Calculated properties

Task: estimate the DFT (r2SCAN) result for NbPtGe (Pnma).
Answer: density of states N(E) averaged over approximately E_F ± 0.4 eV 0.555 states/eV per atom

Task: estimate the DFT (r2SCAN) result for SrPt₂In₂ (P2₁/m, No. 11).
Answer: density of states N(E) averaged over approximately E_F ± 0.2 eV 0.459 states/eV per atom